Simulation summary

Q: What does r2SCAN on HSE06 geometries give for S on N's site next to a vacancy of B in BN (F-43m) (charge -1, spin 1/2, about C3v symmetry)?
A: The total spin population on the B atoms is 0.06 electrons, the total spin population on the N atoms is 0.63 electrons and the total spin population on the S atoms is 0.31 electrons.

Q: What does r2SCAN-D4//ωB97X-D3(BJ) give for an intermediate of the gas-phase ligand exchange Ni(acac)2 + SiH3N(CH3)2 → Ni(N(CH3)2)(acac) + SiH3OC(CH3)(CHC(CH3)(O)) (triplet, with both the old and the new bonds; acac: acetylacetonate) (remark: not checked against measurements; a ground state's spin is unsure)?
A: The enthalpy relative to the separated reactants at 298 K is -22.5 kJ mol⁻¹.

Task: estimate the HSE06 result for zirconium incorporated on the lead sublattice (Zr_Pb) in galena (lead(II) sulfide) (chemical potentials referenced to the elemental phases) (remark: a hybrid suits this metal reservoir poorly; not checked against measurements).
Answer: defect formation energy with EF halfway between the VBM and CBM -3.27 eV, defect charge state q (EF at midgap) 2 e and formation energy in the +2 charge state with the Fermi level at the valence band maximum -4.08 eV

Q: What does TASK give for interstitial O in the near-interface region of the Al2O3/Al0.25Ga0.75N(0001) system (0.5 Å into the Al0.25Ga0.75N from interface 1, the Ga face, (0001), of Al0.25Ga0.75N against Al2O3, bonded to 1 Al + 3 Ga at charge +2, bonded to 1 Al + 2 Ga at charge -2) (remark: one site in one model; includes a wider rearrangement of the stack; the defect moves or rebonds away from this site; its depth differs with its charge; the same calculation in HSE06 missed its lab check)?
A: The ε(0/-2) − E_VBM, Al0.25Ga0.75N is 2.42 eV.

Q: What does rev-vdW-DF2 give for the dissociation of adsorbed Al(N(CH3)2)2F into adsorbed Al(N(CH3)2)2 and adsorbed F on Al-terminated D0₂₃-ZrAl3(110)?
A: The d(Al–F) at the transition state for the bond being cleaved is 3.25 Å, the magnitude of the imaginary vibrational wavenumber at the saddle point, slab kept rigid is 68 1/cm, the q_ads(TS), net Bader charge is -1.61 e and the E_ZPE(TS) − E_ZPE(IS) is -0.02 eV.

Q: What does rev-vdW-DF2 give for the reaction Ti(N(CH3)2)2Cl2* + H* → Ti(N(CH3)2)2Cl* + HCl* on Si/Ti-terminated C54-TiSi2(131) (axes a < b < c) (remark: this method missed its lab check; a reactant or product has no intact minimum)?
A: The barrier height from the separately adsorbed reactants is 1.57 eV.

Q: What does harmonic transition-state theory on RPBE//rev-vdW-DF2 give for the surface reaction Rh(CH2CHCH2)(CO)2(ads) → Rh(CH2CHCH2)(CO)(ads) + CO(ads) on Al/Rh-terminated RhAl(110) with preadsorbed Rh at a coverage of 15.8 nm⁻² (surface cell area 1.01 nm²) (remark: it may split as it lands; may be too fast, as any rise to the separated fragments isn't counted)?
A: The log₁₀ of the forward rate constant kf (s⁻¹) at 200 °C is 13.0, the log₁₀ of the forward rate constant kf (s⁻¹) at 300 °C is 13.1 and the log₁₀ of the forward rate constant kf (s⁻¹) at 400 °C is 13.1.

Q: What does PBEsol ΔSCF on r2SCAN+rVV10 geometries give for a C atom (bonded to H, 2 C and Co; one of 5 alike) of intact adsorbed CoCp(CO)2 on bare m-HfO2(-111) surface (coverage 0.76 × 10¹⁴ cm⁻²) (remark: its lab check passed, but had no case like this)?
A: The binding energy Eb of the carbon 1s level with respect to the vacuum level of the surface without adsorbates (calibrated to one measured line) is 289.83 eV.

Q: What does r2SCAN + T-matrix and Boltzmann transport give for an arsenic interstitial defect (As_i) in beta-gallium(III) oxide (q = +5, without phonon-carrier scattering, orientational average) (remark: this method missed its lab check on dopants that give free carriers; the defect's scattering is probably a little low)?
A: The critical defect density nc for a 10% loss of lattice thermal conductivity (LTC) at 300 K is 1.2e+19 per cm³ and the critical defect density nc for a 50% loss of lattice thermal conductivity (LTC) at 300 K is 2.1e+20 per cm³.

Task: estimate the rev-vdW-DF2 result for the band of the O-H stretch of hydrogen-bonded OH bonded to Ta (one mode per cell) at the reacting site before the step Ta-O-H* + HfCl4 → Ta-O-HfCl3* + HCl (earlier: TaCl5 binds at O-H and loses Cl as HCl, then H2O replaces the grafted group's Cl with OH, releasing HCl (four times)) on low-cristobalite SiO2(101) (single-silanol coverage: 4.9 nm⁻²) (cell area 1.6 nm²).
Answer: ⟨d⟩ of the stretching bonds 0.989 Å

Task: estimate the HSE06 result for an ordinary bond between two Si atoms near the boundary between SiO2 and Si0.75Ge0.25(001) epitaxially strained to Si (1.5 angstroms inside the Si0.75Ge0.25 from interface 1, at a site with 1 O and 3 Si bonds) (remark: one site in one model; one charge is only metastable; this method missed its lab check; includes rebonding).
Answer: configuration coordinate displacement ΔQ for the +2/0 transition 9.0 amu^½ Å

Q: What does RPBE//rev-vdW-DF2 give for the dissociation of adsorbed SiH3N(CH3)2 into adsorbed N(CH3)2 and SiH3 on the Co/Si-terminated CoSi(100) surface bearing 2.6 acetylacetonate (acac) per nm² (1.56 nm² cell, acac: acetylacetonate) (remark: it may split as it lands; only an estimate, as no saddle converged; the reactant is unbound in this method, so this means little)?
A: The barrier height from the adsorbed reactant to the transition state is 1.67 eV.

Task: estimate the PBEsol on r2SCAN+rVV10 geometries result for a shorted capacitor of monoclinic (P21/c) ZrO2 (001) between RuAl(110) electrodes (8 cation planes thick, clamped to the polar phase's lattice, twofold axis a along the polar phase's long axis, CsCl-type RuAl strained to fit the film, abrupt single-domain model) (remark: not checked against measurements).
Answer: magnitude of E⊥ in the film 0.4 MV/cm

Q: What does B2GP-PLYP-D3(BJ)//ωB97X-D3(BJ) give for the gas-phase dissociative ionization e⁻ + SbH2(NMe2) → SbH2 + NMe2⁺ (rearranged) + 2 e⁻ (remark: not checked against measurements)?
A: The thermochemical threshold Eth(0 K) is 7.79 eV.

Q: What does DD-PBE0 on HSE06 geometries give for Cd on Si's site in β-Si3N4 (P63/m) (charge 0, spin 1, about Cs symmetry, nucleus: N with 3 Si at 1.74 to 1.77 Å, 2.86 Å from the atom with the most spin, mean of 2 alike)?
A: The ¹⁴N Fermi contact hyperfine constant is 2.12 MHz, the ¹⁴N dipolar HFCC A_dip (A∥ = A_iso + 2A_dip) is 1.86 MHz, the ¹⁴N nuclear quadrupole coupling constant is -1.70 MHz and the net unpaired spin inside the atomic Voronoi polyhedron is 0.063 electrons.

Q: What does G0W0@ωB97X-D3(BJ)//ωB97X-D3(BJ) give for gaseous BCl(NMe2)2 (name: chlorobis(dimethylamino)borane)?
A: The negative of the energy of occupied level 13 relative to vacuum, counted from the highest, degenerate levels grouped is 15.9 eV, the negative of the energy of occupied level 14 relative to vacuum, counted from the highest, degenerate levels grouped is 16.6 eV and the negative of the energy of occupied level 15 relative to vacuum, counted from the highest, degenerate levels grouped is 17.4 eV.

Task: estimate the PBEsol result for cobalt (Co) (P63/mmc, no. 194) (fully relaxed (11-22)[-1-123] shear deformation).
Answer: strain perpendicular to the slip plane at a shear strain of 14.9% 3.7 %, strain perpendicular to the slip plane at a shear strain of 15.8% 4.1 % and strain perpendicular to the slip plane at a shear strain of 17.5% 5.1 %

Task: estimate the r2SCAN molecular dynamics result for the recoil ejection of Ru from the surface of initially adsorbate-free Ru(0001) slab with O added at an areal density of 1.3 nm⁻² (out-of-plane outward kick to Ru, recoil energy 9.393 eV, surface bonds 9 Ru-Ru and 1 Ru-O, 1.09 Å below the highest atom, 0.76 nm² cell, T 0 K, one MD run).
Answer: potential energy gain after 13.97 fs 1.31 eV, potential energy gain after 25.96 fs 2.20 eV, potential energy gain after 41.66 fs 3.69 eV, potential energy gain after 59.2 fs 5.13 eV, potential energy gain after 77.2 fs 6.25 eV and potential energy gain after 101.2 fs 7.18 eV

Q: What does r2SCAN give for a Ga atom (bonded to 4 O at 1.82 to 1.85 Å) in amorphous Ga-Zn mixed oxide with a molar Ga-to-Zn ratio of 1:2 (undefected host, quenched structure no. 6) (remark: such values missed their lab check; a learned potential made the glass; the sign means little, as η is near 1)?
A: The ⁷¹Ga quadrupole coupling C_Q (eQV_zz/h) is 10.6 MHz and the quadrupolar asymmetry parameter ηQ is 0.96.

Task: estimate the TASK on r2SCAN geometries result for F-43m BAs with [C_As] = 1.1×10²¹ cm⁻³ (3.12% of As sites) (periodic dopants in the neutral charge state, lattice vectors of the r2SCAN-relaxed undoped host, spin-orbit effects omitted) (remark: not checked against measurements).
Answer: rms hole–defect scattering matrix element of the dopant multiplied by supercell volume Ω, for q = 0.66 Å⁻¹ at 0.48 eV from the valence band maximum 40 eV Å³

Task: estimate the B3LYP-D4/C-PCM with 12 explicit outer waters result for aqueous-phase [VCl2(OH)2(H2O)2]− (octahedral coordination, spin triplet).
Answer: ⟨d(V–Cl)⟩ 2.488 Å, mean vanadium–oxygen distance for coordinated OH⁻ 1.901 Å, average V–OH₂ bond length 2.143 Å, nHB donated to outer-shell waters 5 and nHB accepted from outer-shell waters 10

Q: What does r2SCAN-D4/SMD//B3LYP-D4 with no outer waters give for the aqueous conversion of [Mo(C4H4O6)(H2O)3]⁺ (octahedral, quartet, ligand bound by 1 alcohol OH and 2 carboxyl O, protonated at alcohol O and coordinated alcohol O) to [Mo(C4H4O6)(H2O)4]⁺ (octahedral, quartet, ligand bound by 1 alcohol O and 1 carboxyl O, protonated at alcohol O and carboxyl O) (balanced by liquid water; ligand, in any protonation state: L-tartrate) (remark: not checked against measurements)?
A: The standard Gibbs energy difference (products − reactants) at 25 °C is 4.5 kJ mol⁻¹.

Q: What does PBEsol give for Ge at the Σ7 [-111] symmetric tilt boundary with a (321) boundary plane in bcc Mo (solute coverage of one atom per 0.93 nm²) (remark: the same calculation in r2SCAN missed its lab check)?
A: The E_seg at the most favorable segregation site, relative to a substitutional site in bulk Mo (negative if bound) is -0.85 eV.

Task: estimate the LDA on r2SCAN+rVV10 geometries result for a shorted capacitor of polar (Pca21) ZrO2 (111) between Ru(0001) electrodes (6 cation planes thick, hcp Ru strained to fit the film, abrupt single-domain model, polarization counted from cubic fluorite, with 1/2 F added for each outermost cation at its top interface, at the bottom electrode) (remark: the same calculation in r2SCAN+rVV10 missed its lab check; rough, as the potential in the film isn't linear; includes any change in the interface's bonding).
Answer: n-type SBH difference between polarization states (away from minus toward the electrode) -0.14 eV

Task: estimate the binary-encounter-Bethe (BEB) theory on G0W0 levels//ωB97X-D3(BJ) result for gaseous CrO2Cl(NH2) (name: amidochlorodioxochromium) (remark: not checked against measurements).
Answer: total ionisation cross section σ_ion for 100 eV electrons 12.2 Å², total ionisation cross section σ_ion for 200 eV electrons 10.3 Å², total ionisation cross section σ_ion for 500 eV electrons 6.36 Å² and total ionisation cross section σ_ion for 1000 eV electrons 3.94 Å²

Q: What does r2SCAN give for vanadium incorporated on the gallium sublattice in CuAu-type In0.5Ga0.5As (atomically ordered alloy, global-minimum geometry for each charge state q) (remark: not checked against measurements)?
A: The relaxation volume in charge state 0 is 0.9 Å^3, the slope of the defect formation energy versus biaxial strain in the (001) plane (tensile positive) for charge state 0 is -18 meV/% and the slope of the formation energy with tensile strain under uniaxial stress along [100] of the tetragonal cell, charge 0 is -9 meV/%.

Q: What does optB86b-vdW give for a 4-layer MoSe2 slab with the stacking sequence AbA-BaB-AbA-BaB (anion positions in capital letters, lowest atomic plane first) (remark: not checked against measurements; sensitive to the choice of valence shells)?
A: The interlayer binding energy per interface is 25.35 meV/Å^2.

Q: What does HISS give for an yttrium monovacancy (V_Y) in cubic yttria (Ia-3, no. 206) (Y site with O coordination number 6 and average bond distance 2.28 Å, supercell moment 1 μB for charge 0, 0 μB for charge -1) (remark: one charge is never the lowest (negative U); such values missed their lab check)?
A: The FWHM at 0 K of the luminescence from electron capture by a centre of charge 0 is 0.64 eV.

Task: estimate the r2SCAN ΔSCF on r2SCAN+rVV10 geometries result for a Cl atom (bonded to In of the surface) of reacted SiHCl3 (split into Cl2HSi (on P) and Cl (on In)) on bare InP (110) substrate (coverage 0.68 × 10¹⁴ cm⁻²) (remark: its lab check passed, but had no case like this; other products may be lower).
Answer: binding energy Eb of the chlorine 2p3/2 level with respect to the vacuum level of the surface without adsorbates (calibrated to one measured line) 202.61 eV

Q: What does r2SCAN give for an aluminum monovacancy complexed with calcium incorporated on the aluminum sublattice (V_Al–Ca_Al) in w-aluminum nitride (total magnetic moment 2 μB for q = +2 and 1 μB for q = +1) (remark: the same atoms are lower as another defect; this method missed its lab check)?
A: The ε(2+/1+) − Ev is 0.13 eV and the Ec − ε(2+/1+) is 4.78 eV.

Q: What does r2SCAN give for Be on Al's site at the Sb core of the 30° Shockley partial in aluminum antimonide (AlSb) (F-43m, no. 216) (Burgers vector 1/6⟨112⟩, line along ⟨110⟩, glide plane (111), core structure: glide set, with its core atoms paired along the line, one defect per 17.5 Å of line) (remark: this method missed its lab check in Si; includes the potential of a charged line, which depends on the cell)?
A: The defect–dislocation interaction energy at defect charge q = -1, with attraction counted as positive is 0.25 eV.

Task: estimate the HSE06 ΔSCF on r2SCAN+rVV10 geometries result for a C atom (in C4H13N2OTi; bonded to 3 H and N; one of 4 alike) of the adsorbed product of the step O-Ti(NMe2)3* + H2O → O-Ti(NMe2)2(OH)* + HNMe2 (earlier: Ti(NMe2)4 binds at O-H and loses NMe2 as HNMe2) on hydroxylated (001) face of anatase-phase TiO2 bearing 4.7 terminal OH groups per square nanometer (coverage 0.78 × 10¹⁴ cm⁻²) (remark: not checked against measurements; the real surface's full reconstruction is left out; the product may have lower forms).
Answer: ΔBE(C 1s) referenced to C with 3 H neighbors and one N neighbor in gaseous Ti(NMe2)4, 8-atom average -0.03 eV